AlIn2ScN4 (R-3m) (+3.6% biaxial strain in the (0001) plane) was studied in DD-PBE0, where its calculated band gap equals 2.12 eV. Within PBEsol, cubic double perovskite NbAlSr2O6 (+4.5% uniaxial strain along [111]) (remark: doubtful: two programs disagree under PBEsol) is found to have a lowest zone-center optical phonon frequency (negative if imaginary) of -55.38 1/cm. Within HISS+SOC, beta-Sn (-3% uniaxial strain along [110]) is found to have a density of electronic states g(E) within roughly 0.2 eV on either side of the Fermi level of 0.396 states/eV per atom and an average Fermi velocity of 14.44 10⁵ m/s. AlBiO3 (Cm) was studied in AFQMC, where its E_coh per atom equals 5.194 eV atom⁻¹. RuKF6 (R-3) was studied in r2SCAN, where its largest on-site spin moment equals 1.842 μ_B. AuRbH2I4 (I222) was studied in PBEsol (remark: without LO-TO splitting), where its ω_max(Γ) equals 823 1/cm. As measured, unstrained Si3N4 (P63/m) has a static permittivity of 7.9 (ceramic, hot-pressed, at 10 GHz). beta-Si3N4 (P63/m) (-1.5% uniaxial strain along [11-20]) was studied in PBEsol, where its static dielectric constant ε0 equals 8.3. Within r2SCAN, Rh5Nb (Cmmm) (-1.2% biaxial strain in the (001) plane) is found to have a lowest zone-center optical phonon frequency (negative if imaginary) of 144.9 1/cm. Within PBEsol, VTiTaSi6 (Fmm2) is found to have a lowest zone-center optical phonon frequency (negative if imaginary) of 114.8 1/cm, an EPC constant λ of 0.368 and a mean free path of electrons at 300 K of 7.184 nm. Within r2SCAN, ZnZr2N (R-3m) is found to have a Debye temperature from elastic constants of 433.6 K. Zn2HgCd5S8 (P3m1) was studied in HSE06, where its calculated band gap equals 1.73 eV. VZr2Ta2N5 (P-6m2) (on the lattice of Ta2Nb2VN5) was studied in r2SCAN, where its calculated band gap equals 0.00 eV. Within rev-vdW-DF2, SiTe (Cmc21) (-1% biaxial strain in the (010) plane) is found to have a ΔE vs. the undeformed cell of 1.528 meV per atom and a direction-averaged in-plane stress σip (positive for tension) of -0.883 GPa. SrSF6 (C2) was studied in PBEsol, where its E_f equals -2.45 eV atom⁻¹. Al3InAsSb3 (R3m) was studied in r2SCAN (remark: doubtful: the gap is so narrow that the bands may be inverted), where its me* equals 0.08 mₑ. Within rVV10, Ba2Se2S (P-1) (remark: doubtful: it includes the strain energy of another functional's geometry) is found to have an excess enthalpy over a mechanical mixture of P-1 Ba2Se3 and P-1 Ba2S3 of 28.71 meV per atom. Within HSE06, ZnAuCsTe2 (Cmme) is found to have a density ρ of 6.008 g/cm^3, a mean NN distance of 2.903 angstrom, a length of lattice vector a of 6.788 angstrom, a cell length b of 14.71 angstrom, a cell length c of 7.201 angstrom and an average nearest-neighbor distance at the 4-coordinate Zn site of 2.701 angstrom. Within mBJ, BiInO4 (Cmmm) is found to have a hole effective mass mh* harmonically averaged over directions of 1.974 mₑ. Within r2SCAN, ZrSnO4 (Cmmm) is found to have an E_f of -2.81 eV atom⁻¹. HfTiNi2Ge4 (P4mm) was studied in PBEsol, where its density of electronic states g(E) within roughly 0.2 eV on either side of the Fermi level equals 0.691 states/eV per atom. Within rev-vdW-DF2, HfNa2Li2Te4 (C222) is found to have a mean atomic volume of 52.2 Å^3/atom. Within OFR2, Ir6RuZr (P4/mmm) is found to have a density of electronic states g(E) within roughly 0.2 eV on either side of the Fermi level of 0.803 states/eV per atom. Within PET-MAD-S 1.6 (machine-learned potential), PbGeAs2 (I-42d) (remark: doubtful: it relaxed to a cell whose proportions differ from the given one's by over 8%) is found to have a lowest zone-center optical phonon frequency (negative if imaginary) of 28.72 1/cm. Within PET-OMat-S (machine-learned potential), CuAu-ordered AlGaN2 (at 6 GPa) is found to have a mean atomic volume of 10.8 Å^3/atom. AuTa4 (Fmmm) (-3% biaxial strain in the (010) plane) was studied in r²SCAN+SOC, where its calculated band gap equals 0.00 eV. Within HSEsol+SOC, Si4Ge3Sn (Pm) is found to have a mean atomic volume of 22.3 Å^3/atom. Within PET-OMAD-S (machine-learned potential), HgMg3Te4 (P-43m) (at 2 GPa) is found to have a mean atomic volume of 32.0 Å^3/atom. When SnCdAg2S4 (phase not stated) is measured, the formation enthalpy is -383.3 kJ/mol (298 K). stannite SnCdAg2S4 was studied in r2SCAN, where its E_f equals -0.45 eV atom⁻¹. Within optB86b-vdW, Fr2PdH6 (Fm-3m) is found to have a Poisson's ratio νH in the Hill approximation of 0.345, an aggregate compressional wave velocity VP of 2.022 km/s, a polycrystalline transverse sound velocity of 0.983 km/s and a Debye temperature from elastic constants of 120.2 K. Cs5AuI4 (I4/mmm) was studied in PBEsol, where its bulk modulus K equals 10 GPa. Within PBEsol, GaIn2ScN4 (C2/m) (+1.5% biaxial strain in the (010) plane) (remark: doubtful) is found to have a one-third of the trace of the high-frequency dielectric tensor of 10.19 and a mean long-wavelength refractive index of 3.192. PbSr2O4 (P21/m) was studied in HSE06, where its me* equals 0.51 mₑ.